Calculated properties

- vanadium niobium tantalum carbide (V2NbTa2C5) (space group R-3m), N_C (next to 3 Nb and 3 V), 1 out of 20: OFR2 (remark: doubtful: the cells may differ in a second way, such as a distortion that only some of them made, so their differences needn't come from the stated change) density of electronic states g(E) within roughly 0.4 eV on either side of the Fermi level 0.387 states/eV per atom
- Cu-Bi compound CuBi, In_Bi (11-fold site) in a sheet, 1 out of 16: HSE06 density of electronic states g(E) within roughly 0.4 eV on either side of the Fermi level 0.260 states/eV per atom
- Ta3CN2 (space group P-6m2), Si substituting for C, 25% Si: mTASK density of electronic states g(E) within roughly 0.4 eV on either side of the Fermi level 0.281 states/eV per atom
- cobalt platinum nickel silicide (CoPtNi2Si5) (space group P3m1), Zn_Si (site 5 of 5), 1 out of 20: r2SCAN density of electronic states g(E) within roughly 0.4 eV on either side of the Fermi level 0.361 states/eV per atom
- Ca-Zn-Ga-Al compound Ca2Zn4Ga3Al (space group C222): r²SCAN+rVV10 density of electronic states g(E) within roughly 0.4 eV on either side of the Fermi level 0.309 states/eV per atom
- Pd-Au-Bi compound Pd3Au4Bi (space group I4/mmm), Vac_Bi^{0}, 32-atom host supercell: rev-vdW-DF2 density of electronic states g(E) within roughly 0.4 eV on either side of the Fermi level 0.553 states/eV per atom
- hafnium molybdenum carbide (Hf4MoC5) (space group R-3m), Zr_Hf (site 1 of 2), 1 out of 16: SOGGA11 (remark: doubtful: the cells may differ in a second way, such as a distortion that only some of them made, so their differences needn't come from the stated change) density of electronic states g(E) within roughly 0.4 eV on either side of the Fermi level 0.214 states/eV per atom
- Y2Fe3Al (space group R-3m): PBEsol density of electronic states g(E) within roughly 0.4 eV on either side of the Fermi level 1.001 states/eV per atom, near-E_F spin polarization -25.02 %, largest local spin magnetic moment μ_spin 1.568 Bohr magnetons
- La-Sc-Cu-Ni compound LaScCu3Ni (space group P3m1): PBEsol density of electronic states g(E) within roughly 0.4 eV on either side of the Fermi level 0.685 states/eV per atom, excess enthalpy over a mechanical mixture of P6/mmm LaScCu4 and P6/mmm LaScNi4 -5.509 meV per atom
- Ni-Au-Ag-In compound Ni6AuAg3In2 (space group P3m1): rev-vdW-DF2 density of electronic states g(E) within roughly 0.4 eV on either side of the Fermi level 1.106 states/eV per atom
- 1T-silicon ditelluride, Al_Si, dopant: Al, 11.1%: PBEsol (remark: doubtful) density of electronic states g(E) within roughly 0.4 eV on either side of the Fermi level 0.416 states/eV per atom
- Cr (space group Pm-3n), Mg substituting for Cr (12-fold site), 6.25% Mg: HSE06 density of electronic states g(E) within roughly 0.4 eV on either side of the Fermi level 0.488 states/eV per atom
- La6As3TeSe2 (space group P-1): HSE06 density of electronic states g(E) within roughly 0.4 eV on either side of the Fermi level 0.329 states/eV per atom
- Sr-Ca-Zn-Ga compound SrCa2Zn2Ga2 (space group R-3m): vdW-DF3-opt2 (remark: doubtful) density of electronic states g(E) within roughly 0.4 eV on either side of the Fermi level 0.441 states/eV per atom
- Y3Ag2Al7 (space group C2/m), Sn substituting for Al (6-fold site), 1 in 21: LDA density of electronic states g(E) within roughly 0.4 eV on either side of the Fermi level 0.348 states/eV per atom
- Sc-Fe-Zn compound ScFeZn4 (space group F-43m), Zn_Fe^{0}, 24-atom host supercell: LDA density of electronic states g(E) within roughly 0.4 eV on either side of the Fermi level 0.372 states/eV per atom, near-E_F spin polarization -11.39 %, net spin magnetisation per cell 0.163 Bohr magnetons, largest local spin magnetic moment μ_spin 0.147 Bohr magnetons
- Au-Ga-Al compound Au3GaAl2 (space group P21/m), Ga_i^{0}, 24-atom host supercell: r2SCAN density of electronic states g(E) within roughly 0.4 eV on either side of the Fermi level 0.214 states/eV per atom
- calcium palladium nickel arsenide (Ca2Pd3NiAs4) (space group P-4m2): LDA density of electronic states g(E) within roughly 0.4 eV on either side of the Fermi level 0.523 states/eV per atom
- lanthanum copper bismuth oxide (La3Cu2BiO8) (space group P4mm): r2SCAN (remark: doubtful: the average over energy may be far from the value at the Fermi level itself, and can even change the other way) density of electronic states g(E) within roughly 0.4 eV on either side of the Fermi level 0.169 states/eV per atom
- indium bismuth telluride (InBi3Te4) (space group I4/mmm): PBEsol (remark: doubtful) density of electronic states g(E) within roughly 0.4 eV on either side of the Fermi level 0.502 states/eV per atom
- Ti2W5 (space group Fmmm): vdW-DF-C09 density of electronic states g(E) within roughly 0.4 eV on either side of the Fermi level 0.847 states/eV per atom
- Hf-Zr-Fe compound HfZrFe4 (space group F-43m): PBEsol density of electronic states g(E) within roughly 0.4 eV on either side of the Fermi level 0.916 states/eV per atom, near-E_F spin polarization -14.61 %, largest local spin magnetic moment μ_spin 1.754 Bohr magnetons
- ZrTi2VSi8 (space group Amm2): LDA density of electronic states g(E) within roughly 0.4 eV on either side of the Fermi level 0.410 states/eV per atom
- Ba2IrMnO6 (space group Fm-3m), neutral Ir vacancy, 40-atom cell: PBEsol (remark: doubtful: the cells may be in different spin or electronic states, so their differences needn't come from the stated change) density of electronic states g(E) within roughly 0.4 eV on either side of the Fermi level 0.585 states/eV per atom, near-E_F spin polarization 68.36 %, net spin magnetisation per cell 5.051 Bohr magnetons
- CaPtGeSi2 (space group I4mm): r²SCAN+SOC density of electronic states g(E) within roughly 0.4 eV on either side of the Fermi level 0.258 states/eV per atom
- B2 IrAl, Li_Al, 1 out of 16: HSE06 density of electronic states g(E) within roughly 0.4 eV on either side of the Fermi level 0.079 states/eV per atom
- Mn-Co-Pt-Zn compound MnCoPtZn (space group F-43m), Vac_Zn^{0}, 32-atom host supercell: r2SCAN density of electronic states g(E) within roughly 0.4 eV on either side of the Fermi level 0.660 states/eV per atom, near-E_F spin polarization -40.72 %, net spin magnetisation per cell 41.89 Bohr magnetons, largest local spin magnetic moment μ_spin 3.865 Bohr magnetons
- rhodium platinum nickel germanide (RhPtNi2Ge2) (space group P4mm), Vac_Rh^{0}, 24-atom host supercell: PBEsol density of electronic states g(E) within roughly 0.4 eV on either side of the Fermi level 0.416 states/eV per atom
- Au-In compound Au8In3 (space group C2/m), Ag_In (next to 11 Au and 1 In), 1 out of 9: PBEsol density of electronic states g(E) within roughly 0.4 eV on either side of the Fermi level 0.280 states/eV per atom
- Ca-Au-Sn compound Ca2Au9Sn (space group C2/m), Pd_Au (6-fold site), 1 out of 27: r²SCAN+SOC density of electronic states g(E) within roughly 0.4 eV on either side of the Fermi level 0.354 states/eV per atom
- Y-Sc-Zn compound YScZn6 (space group P4/mmm), Ga_Zn (next to 8 Zn), 1 out of 24: PBEsol density of electronic states g(E) within roughly 0.4 eV on either side of the Fermi level 0.312 states/eV per atom
- SnAsTe3, Pb_As in a sheet, 1 out of 7: r2SCAN (remark: doubtful: the cells may differ in a second way, such as a distortion that only some of them made, so their differences needn't come from the stated change) density of electronic states g(E) within roughly 0.4 eV on either side of the Fermi level 0.401 states/eV per atom